Formula & Case & Theory & Remark & Defect formation energy at the boundary minus that of the same defect in bulk MoSi2 [eV] \\
\hline
diffusion of the pair of substitutional Sb and a vacancy on Si sites along the coincidence interface of tetragonal MoSi2(110) with N-terminated TiN(111) & 4:9 supercell match, relative rotation 0.1°, with the strain (0.9% and 0.6%) applied to TiN & DFT-PBEsol & the same calculation in r2SCAN missed its lab check; an idealized interface & -1.68 \\